Calculated properties

r²SCAN+rVV10 gives InGaZnO4 (amorphous, initially bare) after HCl adsorption to a surface coverage of 0.9 per square nanometer (surface area of 1.16 nm² per cell) (remark: from a provisional projection; one patch of a glass that a learned potential made) a mean ICOHP of the intact back bonds to Ga, In before the modification (surface O bonded to 1 H of the added atoms) of -6.38 eV and a mean ICOHP of the intact back bonds to Ga, In after the modification (surface O bonded to 1 H of the added atoms) of -4.46 eV.